{"compound": "trigonal tellurium", "system": "Ge on a lattice site (Ge_Te)", "method": "DD-RSH-CAM", "distance from the Ge atom to its nearest neighbour, Te (charge -2) [Å]": 2.76, "displacement of the Ge atom from the lattice site (charge -2) [Å]": 0.15}
{"compound": "low quartz (silica)", "system": "Ga–B complex (Ga_Si–B_Si), charge -1, spin 1/2, about C1 symmetry, nucleus: Si with 4 O at 1.60 to 1.63 Å, 3.17 Å from the atom with the most spin", "method": "r2SCAN on HSE06 geometries", "remark": "the isotropic part lacks core polarization", "isotropic ²⁹Si hyperfine coupling a [MHz]": 3.20, "axial ²⁹Si hyperfine coupling b (A∥ = a + 2b) [MHz]": -0.50}
{"compound": "bare Ru(0001)", "system": "band of the C-C stretch of CH bonded to two C and Ru (mixed with the bend of CH bonded to two C and Ru; the 3rd highest in wavenumber of 4 such; one mode per cell) at the reacting site after the step aniline → NHPh* + H* (aniline dissociates at a bond to H), 1.0 nm² cell", "method": "rev-vdW-DF2", "remark": "the product may have lower forms", "mean length of the stretching bonds [Å]": 1.441}
{"compound": "gas-phase reaction VF4 + H2O → VF3(OH) + HF", "method": "transition-state theory on ωB97M-V//PBE0-D3(BJ)", "remark": "not checked against measurements; the saddle lies below the separated products; the barrier from the reactants' complex may be much higher", "log10 of the rate per molecule in s⁻¹ under 100 Pa of the co-reactant (200 °C)": -0.2, "log10 of the rate per molecule in s⁻¹ under 100 Pa of the co-reactant (300 °C)": 0.3, "log10 of the rate per molecule in s⁻¹ under 100 Pa of the co-reactant (400 °C)": 0.7}